[r²SCAN+U+rVV10] FeTeBr7 in P1: average Fe Bader charge = 1.41 e, average Te Bader charge = 1.43 e, average Br Bader charge = -0.41 e
[r2SCAN] HfRhAl in P-62m: average Hf Bader charge = 1.61 e, average Rh Bader charge = -2.92 e, average Al Bader charge = 1.31 e
[r2SCAN] Ta2PtGa3 in P6_3/mmc: average Ta Bader charge = 0.79 e, average Pt Bader charge = -1.60 e, average Ga Bader charge = 0.01 e
[r2SCAN] Ag2ZrTeO6 in Fm-3m: average Ag Bader charge = 0.71 e, average Zr Bader charge = 2.73 e, average Te Bader charge = 3.58 e, average O Bader charge = -1.29 e
[r2SCAN] Fe6NiPd5 in Immm: average Fe Bader charge = 0.53 e, average Ni Bader charge = -0.16 e, average Pd Bader charge = -0.60 e
[r2SCAN] MnPd9Cu2 in P4/mmm: average Mn Bader charge = 0.98 e, average Pd Bader charge = -0.18 e, average Cu Bader charge = 0.31 e
[r2SCAN] Ba2Bi2O5 in P4/mmm: average Ba Bader charge = 1.58 e, average Bi Bader charge = 1.79 e, average O Bader charge = -1.35 e
[r2SCAN] Na2AsS2 in C2/m: average Na Bader charge = 0.86 e, average As Bader charge = 0.46 e, average S Bader charge = -1.09 e